Computed values

[LAK on r2SCAN geometries] low-density amorphous InGaZnO4 (5.53 g/cm³), O atom (bonded to 3 Ga; 2.82 Å from the defect) at an O vacancy holding one H (charge -1; as H on metal; the missing O was bonded to 3 In and 1 Ga; nearest metals Ga at 1.9 Å, In at 2.6 Å, In at 2.7 Å, In at 3.1 Å and Ga at 3.2 Å) (remark: such values missed their lab check; a learned potential made the glass; metals trap two of the electrons, and in HSE06 such forms are almost never as stable as charge +1; includes a lasting rearrangement of the glass): ¹⁷O QCC (C_Q) = 5.43 MHz